Computed values

Compound; Symmetry; System; Functional; Ionization energy [eV]
Ac2Te3O12; No. 15; (010) surface; DFT (r2SCAN); 7.05
orthorhombic KH2PO4; -; (110) surface; DFT (r2SCAN); 6.76